Calculated properties

Formula; Symmetry; Method; Result
Pd₅InS; P4/mmm; r²SCAN; "plasma energy 3.2 eV; root mean square Fermi speed 0.36 ×10⁶ m/s; coupling weighted logarithmic mean phonon energy 15 meV; coupling weighted root mean square phonon energy 20 meV; lambda times mean square phonon energy 140 meV²; phonon energy below which half of lambda lies 15 meV"
AuCu3-type ScIn₃; Pm3̄m; r²SCAN; "plasma energy 6.3 eV; root mean square Fermi speed 0.79 ×10⁶ m/s; coupling weighted logarithmic mean phonon energy 12 meV; coupling weighted root mean square phonon energy 15 meV; lambda times mean square phonon energy 130 meV²; phonon energy below which half of lambda lies 13 meV"
LaPdIn₄; Cmcm; r²SCAN; "plasma energy 4.1 eV; root mean square Fermi speed 0.69 ×10⁶ m/s; states of both spins at Fermi level 0.33 per eV per atom; electron phonon coupling lambda 0.36; transport electron phonon coupling 0.36; phonon energy below which half of the transport coupling lies 9.1 meV"
La₃Pd₄Si₄; Immm; r²SCAN; "plasma energy 3.5 eV; root mean square Fermi speed 0.37 ×10⁶ m/s; coupling weighted logarithmic mean phonon energy 13 meV; coupling weighted root mean square phonon energy 18 meV; lambda times mean square phonon energy 240 meV²; phonon energy below which half of lambda lies 12 meV"
La₂Pd₆Zn; P3̄m1; r²SCAN; "plasma energy 3.8 eV; root mean square Fermi speed 0.64 ×10⁶ m/s; coupling weighted logarithmic mean phonon energy 11 meV; coupling weighted root mean square phonon energy 13 meV; lambda times mean square phonon energy 28 meV²; phonon energy below which half of lambda lies 11 meV"
BaPdPtSb2; I4/mmm; r²SCAN; "plasma energy (a) 4.2 eV; plasma energy (c) 2.5 eV"
HfZr₃N; Pm3̄m; PBEsol+SOC; "plasma energy 4.4 eV; root mean square Fermi speed 0.40 ×10⁶ m/s; coupling weighted logarithmic mean phonon energy 15 meV; coupling weighted root mean square phonon energy 21 meV; lambda times mean square phonon energy 210 meV²; phonon energy below which half of lambda lies 16 meV"
CaZn2; P63/mmc; r²SCAN; "plasma energy 4.7 eV; root mean square Fermi speed 0.64 ×10⁶ m/s; states of both spins at Fermi level 0.40 per eV per atom; electron phonon coupling lambda 0.42; transport electron phonon coupling 0.43; phonon energy below which half of the transport coupling lies 13 meV"
Sc₃MgO; Pm3̄m; r²SCAN; "plasma energy 2.8 eV; root mean square Fermi speed 0.33 ×10⁶ m/s; coupling weighted logarithmic mean phonon energy 27 meV; coupling weighted root mean square phonon energy 30 meV; lambda times mean square phonon energy 190 meV²; phonon energy below which half of lambda lies 26 meV"
Ti₅Ru₄Rh; P4/mmm; r²SCAN; "plasma energy 3.9 eV; root mean square Fermi speed 0.46 ×10⁶ m/s; states of both spins at Fermi level 0.40 per eV per atom; electron phonon coupling lambda 0.33; transport electron phonon coupling 0.35; phonon energy below which half of the transport coupling lies 22 meV"
Sr₂Pd₃P₃; Immm; r²SCAN; "plasma energy (a) 3.7 eV; plasma energy (b) 3.4 eV; plasma energy (c) 1.9 eV"
Sc₃PtGa₅; P6̄2m; PBEsol+SOC; "plasma energy 2.6 eV; root mean square Fermi speed 0.42 ×10⁶ m/s; coupling weighted logarithmic mean phonon energy 19 meV; coupling weighted root mean square phonon energy 23 meV; lambda times mean square phonon energy 82 meV²; phonon energy below which half of lambda lies 23 meV"
Ti₂CN; P4/mmm; r²SCAN; "plasma energy 5.9 eV; root mean square Fermi speed 0.65 ×10⁶ m/s; coupling weighted logarithmic mean phonon energy 40 meV; coupling weighted root mean square phonon energy 50 meV; lambda times mean square phonon energy 1200 meV²; phonon energy below which half of lambda lies 38 meV"
B2 WMo; Pm-3m; PBEsol+SOC; "plasma energy 7.2 eV; root mean square Fermi speed 0.77 ×10⁶ m/s; coupling weighted logarithmic mean phonon energy 21 meV; coupling weighted root mean square phonon energy 23 meV; lambda times mean square phonon energy 180 meV²; phonon energy below which half of lambda lies 23 meV"
La2Rh2Ga; Cmce; r²SCAN; "plasma energy (a) 3.3 eV; plasma energy (b) 2.8 eV; plasma energy (c) 3.6 eV"
Y₄Co₃Ga₁₆; P4/mmm; r²SCAN; "plasma energy 2.7 eV; root mean square Fermi speed 0.57 ×10⁶ m/s; coupling weighted logarithmic mean phonon energy 17 meV; coupling weighted root mean square phonon energy 19 meV; lambda times mean square phonon energy 61 meV²; phonon energy below which half of lambda lies 17 meV"